{"compound": "a-In–Ga–Zn–O with cation ratio In:Ga:Zn = 1:2:1", "system": "O atom (neighbours Ga at 1.84 Å (which has 4 O), Ga at 1.88 Å (5 O), In at 2.18 Å (5 O)), pristine structure from quench run 5, 1 eV line broadening, absolute energy scale set by the measured peak of ZnO", "method": "r2SCAN with half a core hole", "remark": "such values missed their lab check; a learned potential made the glass", "O K-edge absorption onset at a cross section of 0.25 Mb [eV]": 531.98, "O K-edge absorption centroid position in the 528–548 eV window [eV]": 539.01, "photon energy of the 1st of 3 absorption maxima at the oxygen K edge [eV]": 536.0, "photon energy of O K-edge absorption peak 2 of 3 [eV]": 538.1, "photon energy at the 3rd of 3 O K-edge absorption maxima [eV]": 545.6}